{"formula": "MgCd2HgSeTe3", "sg": "Cm", "xc": "hybrid DFT (HSE06)", "computed E_gap [eV]": 1.24}
{"formula": "NiB", "sg": "Cmcm", "xc": "DFT (r2SCAN)", "lowest optical-branch frequency at the BZ center (negative for an imaginary mode) [1/cm]": 204.3}
{"formula": "Ti3SeS", "sg": "Cmcm", "xc": "hybrid DFT (HSE06)", "formation enthalpy [eV per atom]": -1.15}
{"formula": "LaNi2Ag3", "sg": "P6/mmm", "xc": "SevenNet-l3i5 (machine-learned potential)", "remark": "without LO-TO splitting", "maximum zone-center phonon frequency (no LO-TO splitting) [1/cm]": 239}
{"formula": "HfNb3CN3", "sg": "Pm-3m", "xc": "HSE03", "Poisson's ratio from the Hill-averaged bulk and shear moduli": 0.273, "polycrystalline longitudinal elastic wave velocity v_l [km/s]": 7.527, "isotropic aggregate V_S [km/s]": 4.204, "θ_D^el [K]": 628.1}
{"formula": "Na2LiSb", "sg": "F-43m", "xc": "r2SCAN+D3(BJ)", "volume [Å³ per atom]": 22.2}
{"formula": "NiPtF6", "sg": "R-3", "case": "+0.75% biaxial strain in the (10-10) plane", "xc": "SevenNet-0 (machine-learned potential)", "remark": "without LO-TO splitting", "maximum zone-center phonon frequency (no LO-TO splitting) [1/cm]": 580}
{"formula": "Bi3S3O2", "sg": "I4/mmm", "xc": "HISS", "computed E_gap [eV]": 1.02}